At the r2SCAN+SOC level, Na2In3Br2Cl3 (Cm) shows a ΔE_mix vs. C2/m Na2In3Br5 and C2/m Na2In3Cl5 of 0.935 meV atom⁻¹.